First-principles data

[r2SCAN+rVV10] triclinic aluminum tin oxide Al₂Sn₂O₅ (P1̄): formation energy = -2.46 eV per atom
[r²SCAN] hexagonal Cr-Ru compound CrRu₃ (P6₃/mmc): formation energy = 0.04 eV per atom
[r²SCAN] tetragonal iron chromium nitride FeCrN₂ (I4̄2d): formation energy = -0.43 eV per atom
[r²SCAN] hexagonal scandium manganese aluminum silicide ScMnAl₂Si₂ (P6₃/mmc): formation energy = -0.45 eV per atom
[HSE06] orthorhombic SnNbO₃F (Pna2₁): formation energy = -2.39 eV per atom
[r²SCAN] tetragonal lanthanum yttrium cobalt carbide LaYCo₂C₂ (P4̄m2): formation energy = -0.29 eV per atom
[r²SCAN] trigonal scandium boride Sc₄B (P3̄m1): formation energy = 0.00 eV per atom
[r²SCAN] monoclinic scandium iridium boride Sc₂Ir₂B (C2/m): formation energy = -0.90 eV per atom
[r²SCAN] orthorhombic titanium tungsten boride TiWB₂ (Amm2): formation energy = -0.82 eV per atom
[r²SCAN] V5B4 (I4/mmm): formation energy = -0.79 eV per atom
[r²SCAN] triclinic Li₂BiIO₅ (P1̄): formation energy = -1.27 eV per atom
[r2SCAN+U] monoclinic FeGaAlRhO₆ (Cm): formation energy = -2.02 eV per atom
[r2SCAN+rVV10] monoclinic scandium cobalt nickel arsenide ScCoNi₃As₄ (Pm): formation energy = -0.50 eV per atom
[r2SCAN+rVV10] monoclinic molybdenum manganese arsenide MoMn₂As₂ (Cm): formation energy = -0.34 eV per atom
[r²SCAN] K2CuMn2(SH)S3 (Cm): formation energy = -0.99 eV per atom
[r²SCAN] tetragonal MgS (magnesium sulphide) (I4cm): formation energy = -1.57 eV per atom [measured: MgS (rock-salt, Fm-3m): formation enthalpy -351 kJ/mol (298 K)]
[r2SCAN+U+rVV10] rhombohedral NiSc₂SbO₆ (R3): formation energy = -2.65 eV per atom
[HSE06] triclinic potassium cobalt iron oxide K₃CoFe₃O₈ (P1): formation energy = -1.50 eV per atom
[r2SCAN+U] orthorhombic Y₂NiSiO₆ (Pca2₁): formation energy = -3.15 eV per atom
[r2SCAN+rVV10] monoclinic bismuth palladium zirconium sulfide BiPd₂ZrS₆ (Pm): formation energy = -0.78 eV per atom
[HSE06] rhombohedral MnO (manganese monoxide) (R3̄m): formation energy = -1.86 eV per atom [measured: MnO (cubic, Fm-3m): formation enthalpy -385.1 kJ/mol (298 K)]
[r²SCAN] rhombohedral Cs-K-Au-Tl compound Cs₆K₂AuTl₁₁ (R3̄c): formation energy = -0.23 eV per atom
[r2SCAN+rVV10] monoclinic AgCu₂AsO₄ (Cc): formation energy = -0.82 eV per atom
[r2SCAN+rVV10] orthorhombic (ClO₂F)(ClO₃F) (P2₁2₁2₁): formation energy = -0.24 eV per atom